Simulation summary

The band of the bend of OH bonded to Mg and Si (mixed with the motion of the slab's own bonds; one mode per cell) at the reacting site after the step Mg-O-H* + Hf(NMe2)4 → Mg-O-Hf(NMe2)3* + HNMe2 (earlier: MgCp2 binds at O-H and loses Cp as CpH, then H2O replaces the grafted group's Cp with OH, releasing CpH) on alpha-cristobalite SiO2 (101) surface carrying 4.9 × 10¹⁴ single silanols/cm² (1.6 nm² cell) was studied in r²SCAN+rVV10 (remark: not checked against measurements; the product may have lower forms), where its integrated IR absorption intensity per cell, polarised along the surface normal equals 99 km/mol.
Within PBEsol, the band of the rock of CH3 bonded to Ge (2 modes per cell) at the reacting site before the step CH3* + H* → CH4(g) (at two bonded surface atoms (Ge-CH3 and Ge-H)) on Si(110) covered with hydrogen except at the reacting site (1.3 nm² cell) (remark: not checked against measurements) is found to have an integrated IR absorption intensity per cell, polarised along the surface normal of 0.0 km/mol.
Within r²SCAN+rVV10, the band of the rock of NH2 bonded to two Si (one mode per cell) at the reacting site after the step N-MoF5* + NH3 → N-MoF4(NH2)* + HF (earlier: MoF6 binds at N-H and loses F as HF; one surface proton had also moved) on β-Si3N4(0001) with surface densities of 6.0 nm⁻² for NH2 and 6.0 nm⁻² for NH (1.5 nm² cell) (remark: not checked against measurements; the product may have lower forms; less sure, as it couples to atoms that were held) is found to have an integrated IR absorption intensity per cell, polarised along the surface normal of 11 km/mol.
Within rev-vdW-DF2, the band of the Hf-F stretch of F bonded to Hf and Mo (the higher in wavenumber of 2 such; 2 modes per cell) at the reacting site before the step O-MoF5* + H2O → O-MoF4(OH)* + HF (earlier: MoF6 binds at O-H and loses F as HF) on hydroxylated (-111) surface of monoclinic HfO2 with 2.3 terminal OH/nm² and 2.3 bridging OH/nm² (1.3 nm² cell) (remark: not checked against measurements; other bonds also changed, which the equation doesn't show; less sure, as it couples to atoms that were held) is found to have an integrated IR absorption intensity per cell, polarised along the surface normal of 46 km/mol.
Within rev-vdW-DF2, the band of the Mo-Cl stretch of Cl bonded to Mo (mixed with the skeletal bend at Mo bonded to Cl, Ge and two O; one mode per cell) at the reacting site after the step Ge-H* + MoO2Cl2 → Ge-MoO2Cl* + HCl on Ge(111) with a full monolayer of H in on-top sites (1.2 nm² cell) (remark: not checked against measurements; the product may have lower forms) is found to have an integrated IR absorption intensity per cell, polarised along the surface normal of 15 km/mol.
Within PBEsol, the band of the rock of CH3 bonded to Mo and Si (the lower in wavenumber of 2 such; 3 modes per cell) at the reacting site before the step F* + SiMe3* → SiMe3F (earlier: SiMe3F dissociates at its bond to F) on bare Mo(110) (1.1 nm² cell) (remark: not checked against measurements) is found to have an integrated IR absorption intensity per cell, polarised along the surface normal of 0.6 km/mol.
The band of the umbrella of CH3 bonded to three Ru (one mode per cell) at the reacting site after the step GaMe3 → GaMe2* + Me* on bare Ru(0001) (1.0 nm² cell) was studied in r²SCAN+rVV10 (remark: not checked against measurements; the product may have lower forms), where its integrated IR absorption intensity per cell, polarised along the surface normal equals 12 km/mol.
Within PBEsol, the band of the bend of OH bonded to two Zn (one mode per cell) at the reacting site before the step O-H* + HfCl4 → O-HfCl3* + HCl on amorphous InGaZnO4 with 6.9 OH per nm² (1.2 nm² cell) (remark: not checked against measurements; one small patch, and a learned potential made the glass) is found to have an integrated IR absorption intensity per cell, polarised along the surface normal of 0.7 km/mol.